Simulation summary

We ran optB86b-vdW on TlGe3TeI5 (Pm) and found that its magnetic moment is 0.00 μB/atom.

We ran r2SCAN meta-GGA on KNO (P-1) and found that its magnetic moment is 0.00 μB/atom.

We ran optB86b-vdW on IrBiBr6 (R3) and found that its magnetic moment is 0.00 μB/atom.

We ran r2SCAN meta-GGA on BaTaVO6 (Pc) and found that its magnetic moment is 0.00 μB/atom.

We ran r2SCAN+rVV10 on NaPOS2 (P21) and found that its magnetic moment is 0.00 μB/atom.

We ran r2SCAN meta-GGA on potassium borohydride (P3m1) and found that its magnetic moment is 0.00 μB/atom.

When Au3Ba2Na (P-3m1) is calculated with r2SCAN meta-GGA, the magnetic moment is 0.00 μB/atom.

When AlZnSbSe (Cc) is calculated with HSE06 hybrid DFT, the magnetic moment is 0.00 μB/atom.